aqueous cleavage of the Si-C bond of SiF3-CH2SiH3 (a cluster model of SiC or SiCO) by HF with H3O⁺, 3 additional explicit water molecules, 1 M preassociated etchant, associative pathway; ωB97M-V/SMD//B3LYP-D4 (remark: this method missed its lab check); Gibbs energy of activation at 25 °C taken as the largest increase from the reactants or any preceding minimum: 150.2 kJ/mol; base-10 logarithm of the per-bond Eyring rate in s⁻¹ at 25 °C and a pre-associated etchant concentration of 1 mol L⁻¹: -13.5